CaRuO3 (Pnma), (100) surface, 8.3 Å film by DFT (PBE) (remark: doubtful: it includes the strain energy of another functional's geometry) -> E_surf 1.26 J/m²
Al2InAs3 (P3m1), (11-20) surface, thickness t = 6.2 Å by WC (remark: doubtful: it includes the strain energy of another functional's geometry) -> E_surf 0.70 J/m²
NiSi (Pmmn), (100) surface, thickness t = 17.7 Å by optB86b-vdW (remark: doubtful: it includes the strain energy of another functional's geometry) -> E_surf 1.79 J/m²
cotunnite-type ZrO2 (Pnma), (001) surface, 9.7 Å film by DFT (PBEsol) -> E_surf 1.21 J/m² [experimental value: ZrO2 (monoclinic, P21/c): mean surface energy = 3.4 J/m² (surface enthalpy, anhydrous surface, averaged over facets, calorimetry on nanoparticles)]